DFT results

* SrMg4Au (Pmma): r²SCAN field gradient Vzz (Sr) 3.76 ×10²¹ V/m², field gradient's asymmetry (Sr) 0.57, quadrupole coupling size (Sr) 27.8 MHz, highest NQR line (Sr) 4.50 MHz
* MgAlCrS4 (Imma): r²SCAN field gradient Vzz (Mg) 0.131 ×10²¹ V/m², field gradient's asymmetry (Mg) 0.63, quadrupole coupling size (Mg) 0.631 MHz, highest NQR line (Mg) 0.177 MHz, field gradient Vzz (Al) -0.32 ×10²¹ V/m², field gradient's asymmetry (Al) 0.03
* FeNi4Ru (P-1): r²SCAN field gradient Vzz (Fe) -1.44 ×10²¹ V/m², field gradient's asymmetry (Fe) 0.67, field gradient Vzz (Ru) -4.29 ×10²¹ V/m², field gradient's asymmetry (Ru) 0.59, quadrupole coupling size (Ru) 47.7 MHz, highest NQR line (Ru) 13.5 MHz
* Co2GeO3 (P-1): r2SCAN+U field gradient Vzz (Ge) -18.2 ×10²¹ V/m², field gradient's asymmetry (Ge) 0.42, quadrupole coupling size (Ge) 86.1 MHz, highest NQR line (Ge) 14.1 MHz
* V6AlSb (Amm2): r²SCAN field gradient Vzz (Al) 0.58 ×10²¹ V/m², field gradient's asymmetry (Al) 0.24, quadrupole coupling size (Al) 2.07 MHz, highest NQR line (Al) 0.614 MHz, field gradient Vzz (Sb) 2.37 ×10²¹ V/m², field gradient's asymmetry (Sb) 0.10
* Sc2MgAg6 (C2/m): r²SCAN field gradient Vzz (Sc) 0.67 ×10²¹ V/m², field gradient's asymmetry (Sc) 0.81, quadrupole coupling size (Sc) 3.57 MHz, highest NQR line (Sc) 0.711 MHz, field gradient Vzz (Mg) 0.65 ×10²¹ V/m², field gradient's asymmetry (Mg) 0.20
* TaMn5Al4 (P4/mmm): r²SCAN field gradient Vzz (Ta) -10.5 ×10²¹ V/m², field gradient's asymmetry (Ta) 0.00, quadrupole coupling size (Ta) 803 MHz, highest NQR line (Ta) 172 MHz
* Ca2Zn4GaSi3 (P-4m2): r²SCAN field gradient Vzz (Ca) 1.18 ×10²¹ V/m², field gradient's asymmetry (Ca) 0.30, quadrupole coupling size (Ca) 1.16 MHz, highest NQR line (Ca) 0.246 MHz, field gradient Vzz (Ga) -8.88 ×10²¹ V/m², field gradient's asymmetry (Ga) 0.00
* YZrCu (Cmcm): r²SCAN field gradient Vzz (Y) 5.30 ×10²¹ V/m², field gradient's asymmetry (Y) 0.04, field gradient Vzz (Zr) -2.35 ×10²¹ V/m², field gradient's asymmetry (Zr) 0.99, quadrupole coupling size (Zr) 10.0 MHz, highest NQR line (Zr) 2.65 MHz
* ZrTl (P4/mmm): r²SCAN field gradient Vzz (Zr) 5.28 ×10²¹ V/m², field gradient's asymmetry (Zr) 0.00, quadrupole coupling size (Zr) 22.5 MHz, highest NQR line (Zr) 6.74 MHz, field gradient Vzz (Tl) -36.8 ×10²¹ V/m², field gradient's asymmetry (Tl) 0.00
* Ni7AlAs2 (I4/mmm): r²SCAN field gradient Vzz (Al) -0.66 ×10²¹ V/m², field gradient's asymmetry (Al) 0.00, quadrupole coupling size (Al) 2.36 MHz, highest NQR line (Al) 0.707 MHz, field gradient Vzz (As) -0.33 ×10²¹ V/m², field gradient's asymmetry (As) 0.00
* HfTi5C3 (C2/m): r²SCAN field gradient Vzz (Hf) 40.5 ×10²¹ V/m², field gradient's asymmetry (Hf) 0.80, quadrupole coupling size (Hf) 3297 MHz, highest NQR line (Hf) 658 MHz
* MgFe2PdO6 (R3): r2SCAN+U field gradient Vzz (Mg) 0.48 ×10²¹ V/m², field gradient's asymmetry (Mg) 0.00, quadrupole coupling size (Mg) 2.29 MHz, highest NQR line (Mg) 0.686 MHz
* ScPd2Si2 (P4/nmm): r²SCAN field gradient Vzz (Sc) 1.85 ×10²¹ V/m², field gradient's asymmetry (Sc) 0.00, quadrupole coupling size (Sc) 9.87 MHz, highest NQR line (Sc) 2.11 MHz
* IrHBr4 (C2/c): r2SCAN+rVV10 field gradient Vzz (H) 0.42 ×10²¹ V/m², field gradient's asymmetry (H) 0.08, quadrupole coupling size (H) 0.029 MHz, highest NQR line (H) 0.022 MHz
* CsGeVI6 (C2): r2SCAN+U+rVV10 field gradient Vzz (Cs) -5.29 ×10²¹ V/m², field gradient's asymmetry (Cs) 0.01, quadrupole coupling size (Cs) 0.439 MHz, highest NQR line (Cs) 0.094 MHz, field gradient Vzz (Ge) -0.146 ×10²¹ V/m², field gradient's asymmetry (Ge) 0.64
* CuPtPSe2 (Cmc21): r²SCAN field gradient Vzz (Cu) 2.09 ×10²¹ V/m², field gradient's asymmetry (Cu) 0.87, quadrupole coupling size (Cu) 11.1 MHz, highest NQR line (Cu) 6.21 MHz, field gradient Vzz (P) 6.00 ×10²¹ V/m², field gradient's asymmetry (P) 0.06
* Rb3Tl3ZnF8 (R-3m): r²SCAN field gradient Vzz (Rb) 7.70 ×10²¹ V/m², field gradient's asymmetry (Rb) 0.61, quadrupole coupling size (Rb) 24.9 MHz, highest NQR line (Rb) 13.2 MHz, field gradient Vzz (Tl) 11.9 ×10²¹ V/m², field gradient's asymmetry (Tl) 0.49
* Ag4NiF6 (P4/mnc): r2SCAN+U field gradient Vzz (Ag) -4.66 ×10²¹ V/m², field gradient's asymmetry (Ag) 0.56, field gradient Vzz (Ni) -2.47 ×10²¹ V/m², field gradient's asymmetry (Ni) 0.00, quadrupole coupling size (Ni) 9.68 MHz, highest NQR line (Ni) 4.84 MHz
* U2Pd2In (P4/mbm): r²SCAN field gradient Vzz (Pd) 10.2 ×10²¹ V/m², field gradient's asymmetry (Pd) 0.92, quadrupole coupling size (Pd) 163 MHz, highest NQR line (Pd) 43.8 MHz, field gradient Vzz (In) 4.50 ×10²¹ V/m², field gradient's asymmetry (In) 0.00
* Y4Mg3Fe2 (P2/m): r²SCAN field gradient Vzz (Fe) -3.78 ×10²¹ V/m², field gradient's asymmetry (Fe) 0.32
* CaNiSc4O8 (R3m): r2SCAN+U field gradient Vzz (Ca) 0.68 ×10²¹ V/m², field gradient's asymmetry (Ca) 0.00, quadrupole coupling size (Ca) 0.670 MHz, highest NQR line (Ca) 0.143 MHz, field gradient Vzz (Ni) 0.45 ×10²¹ V/m², field gradient's asymmetry (Ni) 0.00
* Zr5ZnAl4 (P4/mmm): r²SCAN field gradient Vzz (Zn) -3.68 ×10²¹ V/m², field gradient's asymmetry (Zn) 0.00, quadrupole coupling size (Zn) 10.9 MHz, highest NQR line (Zn) 3.26 MHz
* Ca3Cu2Ge4 (C2/m): r²SCAN field gradient Vzz (Cu) 1.50 ×10²¹ V/m², field gradient's asymmetry (Cu) 0.24, quadrupole coupling size (Cu) 7.97 MHz, highest NQR line (Cu) 4.02 MHz
* YbCdSn (P-62m): r²SCAN field gradient Vzz (Cd) -2.89 ×10²¹ V/m², field gradient's asymmetry (Cd) 0.02
* NiIr5 (Amm2): r²SCAN field gradient Vzz (Ni) 1.35 ×10²¹ V/m², field gradient's asymmetry (Ni) 0.77, quadrupole coupling size (Ni) 5.28 MHz, highest NQR line (Ni) 2.89 MHz
* K2NaGaSb2 (Ibam): r2SCAN+rVV10 field gradient Vzz (K) -1.28 ×10²¹ V/m², field gradient's asymmetry (K) 0.31, quadrupole coupling size (K) 1.87 MHz, highest NQR line (K) 0.949 MHz, field gradient Vzz (Na) 0.74 ×10²¹ V/m², field gradient's asymmetry (Na) 0.23
* Au2SnBi (Pmmn): r2SCAN+rVV10 field gradient Vzz (Sn) 3.11 ×10²¹ V/m², field gradient's asymmetry (Sn) 0.24, field gradient Vzz (Bi) 7.80 ×10²¹ V/m², field gradient's asymmetry (Bi) 0.93, quadrupole coupling size (Bi) 79.6 MHz, highest NQR line (Bi) 12.3 MHz
* La2Pd4InAl3 (P-4m2): r²SCAN field gradient Vzz (La) 4.94 ×10²¹ V/m², field gradient's asymmetry (La) 0.18, quadrupole coupling size (La) 24.6 MHz, highest NQR line (La) 5.25 MHz, field gradient Vzz (In) -1.61 ×10²¹ V/m², field gradient's asymmetry (In) 0.00
* Cr6C2N (P-31m): r²SCAN field gradient Vzz (N) -0.55 ×10²¹ V/m², field gradient's asymmetry (N) 0.58, quadrupole coupling size (N) 0.272 MHz, highest NQR line (N) 0.243 MHz
* MnSc2SnO6 (R3): r2SCAN+U field gradient Vzz (Mn) 3.13 ×10²¹ V/m², field gradient's asymmetry (Mn) 0.00, quadrupole coupling size (Mn) 25.0 MHz, highest NQR line (Mn) 7.50 MHz, field gradient Vzz (Sn) 2.73 ×10²¹ V/m², field gradient's asymmetry (Sn) 0.00
* Cu6Ga (R-3): r²SCAN field gradient Vzz (Cu) 1.38 ×10²¹ V/m², field gradient's asymmetry (Cu) 0.55, quadrupole coupling size (Cu) 7.32 MHz, highest NQR line (Cu) 3.84 MHz, field gradient Vzz (Ga) 2.25 ×10²¹ V/m², field gradient's asymmetry (Ga) 0.00